First-principles data

Compound	Space group	System	Method	Remark	Result
orthorhombic WRuIr2O8	Pmmm	under biaxial strain of -4.5% in the (001) plane	SevenNet-l3i5 (machine-learned potential)	-	volume 10.6 Å³ per atom
tetragonal PdAuAg6	P4/mmm	-3% axial strain along [001] at fixed cross-section	PBEsol	-	mean density of states in a window of roughly ±0.2 eV centred on E_F 0.236 states/eV per atom; energy difference ΔE with respect to the unstrained lattice 8.323 meV/atom; σ (uniaxial, tension positive) -5.457 GPa
HfZr2N3	P2/m	+0.75% biaxial strain in the (001) plane	PBE	-	longest N–X distance (X = first-shell neighbor) 2.335 Å; strain along the (001) plane normal -0.625 %
rhombohedral CsPbCl3	R3m	under biaxial strain of -1% in the (0001) plane	PBEsol	without LO-TO splitting	top zone-centre optical mode 140 cm-1
rhombohedral Ag2BiSbO6	R3	-	PBE+D3	doubtful: it includes the strain energy of another functional's geometry	formation enthalpy -0.79 eV atom⁻¹
BaAlSiH	P3m1	+1% biaxial strain in the (10-10) plane	HSE06@PBE	-	theoretical E_g 1.12 eV
cotunnite HfO2	Pnma	1.5 GPa	PBEsol	-	harmonic mean of the directional hole effective masses 1.003 m0
orthorhombic TiWO5	Amm2	(100) biaxial strain, ε_∥ = -4.5%, ε_⊥ = 0	PBE	-	mean density of states in a window of roughly ±0.2 eV centred on E_F 0.101 states/eV per atom; energy difference ΔE with respect to the unstrained lattice 94.58 meV/atom; half-trace of the in-plane stress tensor (compression negative) -28.15 GPa